First-principles data

Within hybrid DFT (HSE06), CuAg₄ (Immm) is found to have a heat of formation of 0.05 eV per atom.
NiTiO₃ (R3) was studied in DFT (PBEsol) (remark: doubtful: the cell isn't fully relaxed), where its heat of formation equals -2.13 eV per atom. Experiment gives NiTiO3 (R-3) a formation enthalpy of -287.35 kcal/mol, or -2.4921 eV/atom (298 K).
Within DFT (r2SCAN), LuPd5Al4 (P4/mmm) is found to have a heat of formation of -0.89 eV per atom.
Ti₆IrGa₂ (P-62m) was studied in r2SCAN+rVV10, where its heat of formation equals -0.52 eV per atom.
Within TM, Ti₆Sc₂N (P-3m1) (remark: doubtful: it includes the strain energy of another functional's geometry) is found to have a heat of formation of -0.39 eV per atom.
Zr₆CrAs₂ (P-62m) was studied in optB88-vdW (remark: doubtful: it includes the strain energy of another functional's geometry), where its heat of formation equals -0.59 eV per atom.
PbMg₂As₂O₈ (R-3) was studied in DFT (PBEsol), where its heat of formation equals -1.78 eV per atom.
Within mBEEF, Pd2AuNiSn4 (P-3m1) is found to have a heat of formation of -0.46 eV per atom.
Within MS-PBEl, Ti4ZrFe5 (P4/mmm) (remark: doubtful: it includes the strain energy of another functional's geometry) is found to have a heat of formation of -0.38 eV per atom.
Sr₂Ga₂Se₅ (Ima2) was studied in DFT (r2SCAN), where its heat of formation equals -1.32 eV per atom.
TaMnIrNi (Pmmm) was studied in hybrid DFT (HSE06) (remark: doubtful: it includes the strain energy of another functional's geometry), where its heat of formation equals -0.28 eV per atom.
Within DFT (PBEsol), KBrF₆ (R-3m) is found to have a heat of formation of -1.58 eV per atom.
Co₄Pd₃ (C2/m) (FM state) was studied in DFT (r2SCAN) (remark: doubtful: it includes the strain energy of another functional's geometry), where its heat of formation equals 0.03 eV per atom.
Within hybrid DFT (HSE06), Mn₃Ge (Pm-3n) (remark: doubtful) is found to have a heat of formation of 0.05 eV per atom.
Within hybrid DFT (HSE06), SrPdAl2 (P21/m) is found to have a heat of formation of -0.70 eV per atom.
Mg₃RuPd₂InPb₂ (Amm2) was studied in rev-vdW-DF2 (remark: doubtful: it includes the strain energy of another functional's geometry), where its heat of formation equals -0.24 eV per atom.
PbSnHgSe₃ (P2₁/m) was studied in hybrid DFT (HSE06), where its heat of formation equals -0.36 eV per atom.
Ca₂RuAu₃O₆ (C2/m) was studied in optPBE-vdW (remark: doubtful: it includes the strain energy of another functional's geometry), where its heat of formation equals -1.53 eV per atom.
Within optB86b-vdW, Ce₂GaAl₄Si (Amm2) is found to have a heat of formation of -0.46 eV per atom.
Ti₃Co₂Si₃ (Cmcm) was studied in DFT (r2SCAN), where its heat of formation equals -0.75 eV per atom.
SrCu₂GeSe₄ (I-42m) was studied in PBEsol+D3 (remark: doubtful: it includes the strain energy of another functional's geometry), where its heat of formation equals -0.62 eV per atom.
Mg3Cd2ZnSe6 (P3m1) was studied in DFT (r2SCAN), where its heat of formation equals -1.11 eV per atom.
CuHg₂InS₄ (Pmn2₁) was studied in DFT (r2SCAN), where its heat of formation equals -0.44 eV per atom.
CuGaTi2Se6 (R3) was studied in MACE-MPA-0 (machine-learned potential), where its heat of formation equals -0.71 eV per atom.